Hg₂SnSiP₄ (Aem2, orthorhombic) / mTASK / electron band mass: 0.18 mₑ
yttrium indium chloride YInCl₆ (C2/c, monoclinic) / DFT-LDA / electron band mass: 0.83 mₑ
C₄Cl₄S₃ (P1̄, triclinic), at a pressure of 3 GPa / HSE06+D3(BJ) / electron band mass: 1.04 mₑ
tin titanium oxide Sn₂TiO₄ (P4₂/mbc, tetragonal), under uniaxial strain of +3% in the [110] direction, other dimensions fixed / DFT (r2SCAN) / electron band mass: 1.26 mₑ
strontium trisulfide (Aea2, orthorhombic), (001) in-plane biaxial strain of -2.4% / DFT-LDA / electron band mass: 0.60 mₑ
barium zirconium tin oxide BaZrSn₂O₇ (C2, monoclinic) / DFT (PBEsol) / electron band mass: 0.43 mₑ
CuAlTe2 (I-42d), +3% biaxial strain in the (001) plane, other dimensions held / DFT (r2SCAN) / electron band mass: 0.12 mₑ
Ge4SF6 (R3) / r2SCAN+rVV10 / electron band mass: 0.87 mₑ
carbon dioxide (Pbcn, orthorhombic) / vdW-DF2 / electron band mass: 0.87 mₑ
Na3CaYS4 (P-43m) / DFT (PBEsol) / electron band mass: 0.56 mₑ
copper(I) dicyanamide (Cmcm, orthorhombic), -2% uniaxial deformation along [001] / r2SCAN+D3(BJ) / electron band mass: 0.38 mₑ
magnesium polonide (F4̄3m, cubic) / DFT-LDA / electron band mass: 0.08 mₑ
2H β-CuCNS, under uniaxial strain of -2.4% in the [11̄00] direction, other dimensions fixed / GLLB-SC (remark: doubtful) / electron band mass: 0.82 mₑ
C₄HN₅ (P2₁/c, monoclinic) / optPBE-vdW / electron band mass: 2.64 mₑ
Hf2CN4 (P-3m1), +3% biaxial strain in the (0001) plane / DFT (r2SCAN) / electron band mass: 0.92 mₑ
ZrSi₅N₈ (F4̄3m, cubic), fixed GeSi₅N₈ cell / GFN1-xTB (tight binding) (remark: doubtful) / electron band mass: 3.91 mₑ